Simulation summary

Ba2RuZnO6 in Fm-3m, +2% uniaxial strain along [111]; r²SCAN (remark: not the ground state); lowest optical-branch frequency at the BZ center (negative for an imaginary mode): 112.7 cm^-1
RbNa4AuP2 in R-3m; r²SCAN; enthalpy of formation: -0.53 eV/atom
AuSeH in P-1; rVV10 (remark: doubtful: it relaxed to a cell whose proportions differ from the given one's by over 8%); DOS within ~0.2 eV of EF: 0.071 states/eV per atom; arithmetic mean of the Voigt and Reuss shear moduli: 8.67 GPa; E_VRH: 22.97 GPa; VRH Poisson's ratio: 0.325
orthorhombic PdAgO2 in Pmmm, #47; TM; DOS within ~0.4 eV of EF: 0.410 states/eV per atom
tetragonal BeCu2Cl4 in I-42m, #121; HSE06; calculated minimum vertical band gap: 3.957 eV
orthorhombic TaW2Mo in Imm2, #44; r²SCAN; average volume per atom: 16.3 A^3/atom
rhombohedral ordered Mg0.6Zn0.4O in R-3m, #166; GW (G0W0@r2SCAN); calculated minimum vertical band gap: 5.283 eV
trigonal LiZrSe2 in P-3m1, #164, ε_[0001] = +1.5%, uniaxial; HSE06; average volume per atom: 20.1 A^3/atom
tetragonal TiHg in P4/nmm, #129; HSE06; lowest optical-branch frequency at the BZ center (negative for an imaginary mode): 37.49 cm^-1
trigonal Zn3Zr2TiN6 in P31m, #157; r²SCAN; hole effective mass (harmonic mean over directions): 0.498 m_0; highest Γ-point phonon frequency of the simulation cell: 692.9 cm^-1; alloy formation enthalpy from the P3m1 parent compounds ZnZrN2 and ZnTiN2: 8.888 meV per atom
orthorhombic CrAu5 in Cmmm, #65, at the lattice parameters of WAu5; BLYP; net spin moment: 0.68 Bohr magnetons per atom
Pd6CuNiZn4 in I4/mmm; OFR2 (remark: doubtful: it includes the strain energy of another functional's geometry); alloy formation enthalpy from the P4/mmm parent compounds Pd3CuZn2 and Pd3NiZn2: 1.645 meV per atom
trigonal Mg2Al2S3Te2 in P-3m1, #164, biaxially strained by -2.4% in the (0001) plane; HSE06+D3; calculated minimum vertical band gap: 3.735 eV; energy difference ΔE with respect to the unstrained lattice: 10.71 meV per atom; average in-plane normal stress (+ tensile, − compressive): -3.068 GPa
tetragonal ZrPd in P4/nmm, #129; EAM (force field) (remark: doubtful: it relaxed to a cell whose proportions differ from the given one's by over 8%); average volume per atom: 19.4 A^3/atom
VCrB2 in Amm2, at 10 GPa; PBEsol+SOC; DOS within ~0.2 eV of EF: 0.536 states/eV per atom
rhombohedral ordered PbS0.4Se0.4Te0.2 in R3m, #160, ε_[0001] = -2%, uniaxial; MACE-MPA-0 (machine-learned potential) (remark: without LO-TO splitting); highest optical phonon frequency at Γ: 229 cm^-1
tetragonal TaNb2Mo5 in I4/mmm, #139, biaxially strained by -1% in the (001) plane; PET-OMat-S (machine-learned potential); energy difference ΔE with respect to the unstrained lattice: 4.211 meV per atom; average in-plane normal stress (+ tensile, − compressive): -4.128 GPa
Sc2PBi in P63/mmc, +1.5% biaxial strain in the (11-20) plane, other dimensions held; LDA (remark: doubtful: it relaxed to a cell whose proportions differ from the given one's by over 8%); DOS within ~0.2 eV of EF: 0.696 states/eV per atom; energy difference ΔE with respect to the unstrained lattice: 5.811 meV per atom; average in-plane normal stress (+ tensile, − compressive): 2.652 GPa
orthorhombic Pb3O4 in Pbam, #55, under uniaxial strain of +4.5% in the [010] direction, other dimensions fixed; PBEsol; energy difference ΔE with respect to the unstrained lattice: 8.156 meV per atom; uniaxial stress (tension positive): 3.205 GPa
tetragonal K2TlVSe4 in I-42m, #121; RS-DDH; calculated minimum vertical band gap: 2.462 eV
cubic LaYCu2 in Fm-3m, #225; PET-OMat-S (machine-learned potential); arithmetic mean of the Voigt and Reuss shear moduli: 21.53 GPa; E_VRH: 57.73 GPa; elastic tensor component C11: 91.00 GPa; elastic tensor component C12: 45.19 GPa; elastic tensor component C44: 20.65 GPa; VRH Poisson's ratio: 0.341
tetragonal Ni2CuIn4 in I4/mmm, #139; TM; average volume per atom: 17.1 A^3/atom
trigonal LiCdSBr in P3m1, #156; PBEsol (remark: doubtful); hole effective mass (harmonic mean over directions): 0.424 m_0
orthorhombic WCrB2 in Amm2, #38; r²SCAN; enthalpy of formation: -0.38 eV/atom